Mg3 Mn4 O7 (Immm), under biaxial strain of -1.2% in the (100) plane by PBEsol → longest distance from Mg to its first shell of neighbours 2.171 Å, strain normal to the (100) plane 0.855 %
Cd2 Mg1 Te5 Zn2 (Imm2), under biaxial strain of -2% in the (001) plane by PBEsol → longest distance from Mg to its first shell of neighbours 2.768 Å, strain normal to the (001) plane 2.445 %
MgSiO3 (Cm), -0.75% biaxial strain in the (100) plane by PBEsol → longest distance from Mg to its first shell of neighbours 2.297 Å, strain normal to the (100) plane 2.398 %
MgZnO2 (Pmc21), +3% uniaxial strain along [100] by r2SCAN → longest distance from Mg to its first shell of neighbours 1.983 Å, mean transverse strain -1.157 %
Hg2 Mg1 O4 Zn1 (Pmmm), at 4 gigapascals by r2SCAN → longest distance from Mg to its first shell of neighbours 2.291 Å, change in volume -2.476 %
wadsleyite (Mg2SiO4) (Imma), +0.5% uniaxial strain along [001] by PBEsol → longest distance from Mg to its first shell of neighbours 2.134 Å, mean transverse strain -0.118 %
ordered Mg0.875Zn0.125O (P2/m), at 4.5 gigapascals by PBE → longest distance from Mg to its first shell of neighbours 2.116 Å, change in volume -2.724 %
Ca3 F8 Mg1 (Cmmm) by PBE → longest distance from Mg to its first shell of neighbours 2.298 Å
MgHgSe2 (Pm), +1% biaxial strain in the (001) plane by PBEsol → longest distance from Mg to its first shell of neighbours 2.592 Å, strain normal to the (001) plane -0.983 %
β-NaFeO2-type MgSiN2, under biaxial strain of +1% in the (010) plane by PBEsol → longest distance from Mg to its first shell of neighbours 2.135 Å, strain normal to the (010) plane -0.837 %
ordered Mg0.6Zn0.4O (C2/m), under biaxial strain of -1.6% in the (001) plane by PBE → longest distance from Mg to its first shell of neighbours 2.155 Å, strain normal to the (001) plane 1.273 %
Mg1 Ni1 O2 (C2/m), under biaxial strain of +1.5% in the (001) plane by PBE (remark: doubtful) → longest distance from Mg to its first shell of neighbours 2.146 Å, strain normal to the (001) plane -0.966 %
Mg1 O3 Zn2 (Imm2), -2% axial strain in the [010] direction by PBE → longest distance from Mg to its first shell of neighbours 1.980 Å, mean transverse strain 0.677 %
ordered Mg0.4Zn0.6O (Imm2), under biaxial strain of -1.5% in the (001) plane by PBEsol → longest distance from Mg to its first shell of neighbours 1.966 Å, strain normal to the (001) plane 2.285 %
BaCaMg2Zn2 (Amm2), +2% biaxial strain in the (100) plane by PBE → longest distance from Mg to its first shell of neighbours 3.675 Å, strain normal to the (100) plane -1.621 %
Mg1 Te3 Zn2 (Imm2), under biaxial strain of +2% in the (001) plane by r2SCAN → longest distance from Mg to its first shell of neighbours 2.814 Å, strain normal to the (001) plane -2.356 %